When MoRhPd₄ (P2/m) is calculated with DFT-r2SCAN, the magnetic moment on the rhodium atom is 0.07 μB.

We ran r2SCAN+rVV10 on EuAl2Br8 (P2/c) and found that its magnetic moment on the europium atom is 6.93 μB.

We ran r2SCAN+rVV10 on Na₂La₂PaSe₆ (C2/m) and found that its magnetic moment on the protactinium atom is 0.96 μB.

We ran r2SCAN+U on CoMnRuO6 (P42nm) and found that its magnetic moment on the manganese atom is 2.56 μB and its magnetic moment on the ruthenium atom is -0.53 μB.

We ran DFT-r2SCAN on Ti₅NbSn₂ (P4̄m2) and found that its magnetic moment on the niobium atom is -0.16 μB and its magnetic moment on the tin atom is -0.03 μB.

We ran DFT-r2SCAN on Y₂Co₁₄Ga₃ (R3m) and found that its magnetic moment on the gallium atom is -0.05 μB.

We ran DFT-r2SCAN on FeRhPt6 (P4/mmm) and found that its magnetic moment on the iron atom is 3.53 μB and its magnetic moment on the rhodium atom is 0.91 μB.

We ran DFT-r2SCAN on Eu₅Rh₂ (C2/c) and found that its magnetic moment on the rhodium atom is -0.30 μB.

We ran DFT-r2SCAN on MoMn₅Co₆ (Immm) and found that its magnetic moment on the molybdenum atom is -0.36 μB.

We ran DFT-r2SCAN on CoNi₂Cu₂ (P3̄m1) and found that its magnetic moment on the cobalt atom is 2.00 μB and its magnetic moment on the nickel atom is 0.72 μB.

When Sr₃US₇ (Imm2) is calculated with r2SCAN+rVV10, the magnetic moment on the uranium atom is 1.88 μB.

We ran r2SCAN+rVV10 on Y₇RuBr₁₂ (R3̄) and found that its magnetic moment on the ruthenium atom is -0.10 μB.